At the rev-vdW-DF2 level, the reaction cyclo[CH(SiH2)CHCHCHCH]* → cyclo[CH(SiH)CHCHCHCH]* + H* on Si-terminated ZrSi2(021) (axes c < a < b) shows a Si-H separation at the saddle point for the dissociating bond of 2.22 Å, a modulus of the imaginary harmonic frequency of the transition structure on a rigid slab of 226 cm^-1, a Bader charge on the adsorbate in the transition state (net) of -1.22 e and a ZPVE correction to the forward barrier height of -0.10 eV.
According to rev-vdW-DF2, the H-elimination step cyclo[CH(SiH)CHCHCHCH]* → cyclo[CH(Si)CHCHCHCH]* + H* on a CoSi$_{2}$(110) slab with Co/Si termination (remark: the saddle has no imaginary mode on a rigid slab) has a Si-H separation at the saddle point for the dissociating bond of 1.87 Å, a Bader charge on the adsorbate in the transition state (net) of 0.00 e and a ZPVE correction to the forward barrier height of -0.06 eV.
According to rev-vdW-DF2, dissociation of adsorbed SiHI into SiI* and H* on Si-terminated Mo$_{5}$Si$_{3}$(110) has a Si-H separation at the saddle point for the dissociating bond of 1.86 Å, a modulus of the imaginary harmonic frequency of the transition structure on a rigid slab of 169 cm^-1, a Bader charge on the adsorbate in the transition state (net) of -0.26 e and a ZPVE correction to the forward barrier height of -0.05 eV.
At the rev-vdW-DF2 level, dissociation of adsorbed Si$_{2}$H$_{6}$ into SiH$_{3}$SiH$_{2}$* and H* on Si-terminated TaSi$_{2}$(10-12) (remark: it probably has a faster way to split; the saddle is mainly another motion than the bond's breaking; further bonds break past the saddle) shows a Si-H separation at the saddle point for the dissociating bond of 2.35 Å, a modulus of the imaginary harmonic frequency of the transition structure on a rigid slab of 566 cm^-1, a Bader charge on the adsorbate in the transition state (net) of -1.10 e and a ZPVE correction to the forward barrier height of -0.09 eV.
According to rev-vdW-DF2, adsorbed SiH$_{4}$ + adsorbed I → adsorbed SiH$_{3}$ + adsorbed HI on Si-terminated Mo$_{3}$Si(110) has a Si-H separation at the saddle point for the dissociating bond of 4.40 Å, a d$_{TS}$(H-I), forming bond of 1.64 Å, a modulus of the imaginary harmonic frequency of the transition structure on a rigid slab of 141 cm^-1, a Bader charge on the adsorbate in the transition state (net) of -0.13 e and a ZPVE correction to the forward barrier height of -0.06 eV.
At the rev-vdW-DF2 level, the reaction Si$_{2}$H$_{6}$(a) → SiH$_{3}$SiH$_{2}$(a) + H(a) on IrSi(011), Si termination, b < a < c axis convention (remark: it probably has a faster way to split) shows a Si-H separation at the saddle point for the dissociating bond of 1.64 Å, a modulus of the imaginary harmonic frequency of the transition structure on a rigid slab of 129 cm^-1, a Bader charge on the adsorbate in the transition state (net) of -0.13 e and a ZPVE correction to the forward barrier height of 0.01 eV.
At the rev-vdW-DF2 level, the reaction Si2H6* + Cl* → SiH3SiH2* + HCl* on Si-terminated MnP-type RhSi(011) (axes b < a < c) (remark: further bonds break past the saddle) shows a Si-H separation at the saddle point for the dissociating bond of 2.20 Å, a d$_{TS}$(H-Cl), forming bond of 1.49 Å, a modulus of the imaginary harmonic frequency of the transition structure on a rigid slab of 417 cm^-1, a Bader charge on the adsorbate in the transition state (net) of -0.21 e and a ZPVE correction to the forward barrier height of -0.09 eV.
According to rev-vdW-DF2, the reaction SiH2OH* → SiHOH* + H* on Ru(0001) has a Si-H separation at the saddle point for the dissociating bond of 2.12 Å, a modulus of the imaginary harmonic frequency of the transition structure on a rigid slab of 195 cm^-1, a Bader charge on the adsorbate in the transition state (net) of 0.26 e and a ZPVE correction to the forward barrier height of -0.03 eV.
According to rev-vdW-DF2, SiH$_{2}$N(CH$_{3}$)$_{2}$* → SiHN(CH$_{3}$)$_{2}$* + H* on the Si-terminated (10-11) surface of hexagonal MoSi$_{2}$ (remark: the surface itself rearranges) has a Si-H separation at the saddle point for the dissociating bond of 2.15 Å, a modulus of the imaginary harmonic frequency of the transition structure on a rigid slab of 385 cm^-1, a Bader charge on the adsorbate in the transition state (net) of -0.54 e and a ZPVE correction to the forward barrier height of -0.06 eV.
At the rev-vdW-DF2 level, the bond-breaking step that turns adsorbed SiHF into adsorbed SiF plus hydrogen adatom on Ni/Si-terminated NiSi(111) (remark: the surface itself rearranges) shows a Si-H separation at the saddle point for the dissociating bond of 2.04 Å, a modulus of the imaginary harmonic frequency of the transition structure on a rigid slab of 136 cm^-1, a Bader charge on the adsorbate in the transition state (net) of 0.13 e and a ZPVE correction to the forward barrier height of -0.06 eV.
At the rev-vdW-DF2 level, the elementary step SiH$_{3}$OC(CH$_{3}$)(CHC(CH$_{3}$)(O))* → SiH$_{2}$OC(CH$_{3}$)(CHC(CH$_{3}$)(O))* + H* over the Co/Si-terminated CoSi(100) slab (remark: it probably has a faster way to split) shows a Si-H separation at the saddle point for the dissociating bond of 2.43 Å, a modulus of the imaginary harmonic frequency of the transition structure on a rigid slab of 343 cm^-1, a Bader charge on the adsorbate in the transition state (net) of -0.88 e and a ZPVE correction to the forward barrier height of -0.04 eV.
According to rev-vdW-DF2, the reaction SiHOCH3* → SiOCH3* + H* on Si-terminated HfSi(210) (axes b < c < a) has a Si-H separation at the saddle point for the dissociating bond of 2.15 Å, a modulus of the imaginary harmonic frequency of the transition structure on a rigid slab of 752 cm^-1, a Bader charge on the adsorbate in the transition state (net) of -0.71 e and a ZPVE correction to the forward barrier height of -0.09 eV.
According to rev-vdW-DF2, the bond scission of adsorbed SiH$_{3}$N(CH$_{3}$)$_{2}$ that gives SiH$_{2}$N(CH$_{3}$)$_{2}$* and H* on molybdenum (110) (remark: it probably has a faster way to split) has a Si-H separation at the saddle point for the dissociating bond of 1.95 Å, a modulus of the imaginary harmonic frequency of the transition structure on a rigid slab of 423 cm^-1, a Bader charge on the adsorbate in the transition state (net) of -0.65 e and a ZPVE correction to the forward barrier height of -0.05 eV.
According to rev-vdW-DF2, the decomposition of adsorbed cyclo[C(CH$_{3}$)(SiH$_{3}$)CHCHCHCH] to adsorbed cyclo[C(CH$_{3}$)(SiH$_{2}$)CHCHCHCH] and adsorbed H on Si-terminated PtSi(011) (cell axes b < a < c) (remark: the barrier may be too low, as DFT didn't follow the whole path) has a Si-H separation at the saddle point for the dissociating bond of 1.78 Å, a modulus of the imaginary harmonic frequency of the transition structure on a rigid slab of 85 cm^-1, a Bader charge on the adsorbate in the transition state (net) of -0.79 e and a ZPVE correction to the forward barrier height of -0.04 eV.
According to rev-vdW-DF2, the bond scission of adsorbed SiH$_{4}$ that gives SiH$_{3}$* and H* on tungsten (110) (remark: it probably has a faster way to split) has a Si-H separation at the saddle point for the dissociating bond of 1.94 Å, a modulus of the imaginary harmonic frequency of the transition structure on a rigid slab of 373 cm^-1, a Bader charge on the adsorbate in the transition state (net) of -0.69 e and a ZPVE correction to the forward barrier height of -0.03 eV.
According to rev-vdW-DF2, loss of one H atom from adsorbed SiH$_{2}$OCH(CH$_{3}$)$_{2}$ to the surface, forming SiHOCH(CH$_{3}$)$_{2}$* and H*, on Si-terminated TiSi$_{2}$ (C54) (111) has a Si-H separation at the saddle point for the dissociating bond of 1.91 Å, a modulus of the imaginary harmonic frequency of the transition structure on a rigid slab of 434 cm^-1, a Bader charge on the adsorbate in the transition state (net) of -0.29 e and a ZPVE correction to the forward barrier height of -0.08 eV.
At the rev-vdW-DF2 level, dissociation of adsorbed SiHOCH$_{3}$ into SiOCH$_{3}$* and H* on Si-terminated NbSi$_{2}$(10-12) shows a Si-H separation at the saddle point for the dissociating bond of 1.96 Å, a modulus of the imaginary harmonic frequency of the transition structure on a rigid slab of 315 cm^-1, a Bader charge on the adsorbate in the transition state (net) of -0.35 e and a ZPVE correction to the forward barrier height of -0.06 eV.
According to rev-vdW-DF2, dissociation of adsorbed SiHI$_{3}$ into SiI$_{3}$* and H* on Si-terminated NiSi$_{2}$(111) has a Si-H separation at the saddle point for the dissociating bond of 1.80 Å, a modulus of the imaginary harmonic frequency of the transition structure on a rigid slab of 77 cm^-1, a Bader charge on the adsorbate in the transition state (net) of -0.43 e and a ZPVE correction to the forward barrier height of -0.11 eV.
At the rev-vdW-DF2 level, the reaction SiH3I* → SiH2I* + H* on Cu(111) shows a Si-H separation at the saddle point for the dissociating bond of 1.89 Å, a modulus of the imaginary harmonic frequency of the transition structure on a rigid slab of 437 cm^-1, a Bader charge on the adsorbate in the transition state (net) of -0.13 e and a ZPVE correction to the forward barrier height of -0.04 eV.
At the rev-vdW-DF2 level, the bond scission of adsorbed SiH$_{2}$Cl that gives SiHCl* and H* on rhodium (211) shows a Si-H separation at the saddle point for the dissociating bond of 2.06 Å, a modulus of the imaginary harmonic frequency of the transition structure on a rigid slab of 134 cm^-1, a Bader charge on the adsorbate in the transition state (net) of 0.48 e and a ZPVE correction to the forward barrier height of -0.02 eV.
According to rev-vdW-DF2, the reaction SiH2N(CH3)2* → SiHN(CH3)2* + H* on Ni-terminated δ-Ni2Si(100) (axes b < a < c) has a Si-H separation at the saddle point for the dissociating bond of 2.30 Å, a modulus of the imaginary harmonic frequency of the transition structure on a rigid slab of 499 cm^-1, a Bader charge on the adsorbate in the transition state (net) of 0.30 e and a ZPVE correction to the forward barrier height of -0.06 eV.
According to rev-vdW-DF2, SiH$_{3}$(ads) → SiH$_{2}$(ads) + H(ads) on TiSi(210) (Si termination, b < c < a setting) has a Si-H separation at the saddle point for the dissociating bond of 1.98 Å, a modulus of the imaginary harmonic frequency of the transition structure on a rigid slab of 575 cm^-1, a Bader charge on the adsorbate in the transition state (net) of -0.64 e and a ZPVE correction to the forward barrier height of -0.08 eV.
According to rev-vdW-DF2, SiH$_{4}$* + Cl* → SiH$_{3}$* + HCl* on Si-terminated tetragonal WSi$_{2}$(112) has a Si-H separation at the saddle point for the dissociating bond of 1.80 Å, a d$_{TS}$(H-Cl), forming bond of 1.72 Å, a modulus of the imaginary harmonic frequency of the transition structure on a rigid slab of 782 cm^-1, a Bader charge on the adsorbate in the transition state (net) of -0.39 e and a ZPVE correction to the forward barrier height of -0.09 eV.
According to rev-vdW-DF2, the bond scission of adsorbed SiH$_{2}$Cl that gives SiHCl* and H* on nickel (111) has a Si-H separation at the saddle point for the dissociating bond of 1.95 Å, a modulus of the imaginary harmonic frequency of the transition structure on a rigid slab of 411 cm^-1, a Bader charge on the adsorbate in the transition state (net) of 0.20 e and a ZPVE correction to the forward barrier height of -0.01 eV.